When the point defect Hg_{In} in ZB InP (lowest-energy configuration for each charge state) is calculated with hybrid DFT (HSE06), the principal value of the isotropic elastic dipole tensor, P, for q = -1 and EF = E_VBM (positive = expansive) is -0.3 eV. When the point defect Rh_{Ta} in cubic TaC is calculated with RPBE (remark: not checked against measurements), the one third of the trace of the isotropic elastic dipole tensor, Tr(P)/3 (positive if the defect expands the lattice) is -1.2 eV. When the point defect Zr_{Ga} in zincblende GaP (lowest-energy configuration for each charge state) is calculated with hybrid DFT (HSE06) (remark: not checked against measurements), the principal value of the isotropic elastic dipole tensor, P, for q = -1 and EF = E_VBM (positive = expansive) is 6.7 eV. We ran RPBE on the point defect W_{Fe} in bcc Fe in Im-3m (remark: this method missed its lab check) and found that its one third of the trace of the isotropic elastic dipole tensor, Tr(P)/3 (positive if the defect expands the lattice) is 7.1 eV. When a V_{W}-Mo_{W} pair in cubic W in Im-3m (at the global minimum of its migration energy profile) is calculated with RPBE (remark: a rival form or path lies close; the same calculation in PBEsol missed its lab check), the one third of the trace of the isotropic elastic dipole tensor, Tr(P)/3 (positive if the defect expands the lattice) is -10.3 eV. When the point defect Sc_{Al} in zincblende AlAs in F-43m (lowest-energy configuration for each charge state) is calculated with DFT (r2SCAN) (remark: not checked against measurements), the principal value of the isotropic elastic dipole tensor, P, for q = 0 (positive = expansive) is 5.1 eV. We ran DFT (r2SCAN) on interstitial Mo in zinc-blende GaAs in F-43m (in the lowest form on its migration path) (remark: this method missed its lab check) and found that its principal value of the isotropic elastic dipole tensor, P, for q = 0 (positive = expansive) is 3.6 eV. When the point defect Hf_{Zr} in rocksalt ZrN in Fm-3m is calculated with RPBE (remark: not checked against measurements), the one third of the trace of the isotropic elastic dipole tensor, Tr(P)/3 (positive if the defect expands the lattice) is -0.9 eV. We ran DFT (r2SCAN) on the point defect Zn_{Cd} in zincblende CdTe (lowest-energy configuration for each charge state) (remark: not checked against measurements) and found that its principal value of the isotropic elastic dipole tensor, P, for q = 0 (positive = expansive) is -3.7 eV. When the point defect He_{i} in cubic BN in F-43m (at the global minimum of its migration energy profile) is calculated with hybrid DFT (HSE06) (remark: not checked against measurements), the principal value of the isotropic elastic dipole tensor, P, for q = 0 (positive = expansive) is 9.9 eV.